Crystal, Case, Theory, Density of states within about 0.2 eV of the Fermi energy [states/eV per atom], Strain energy [meV/atom], Tension-positive uniaxial stress [GPa]
BC8 Sn, +2% uniaxial strain along [001], DFT-PBEsol, 0.301, 1.888, 0.928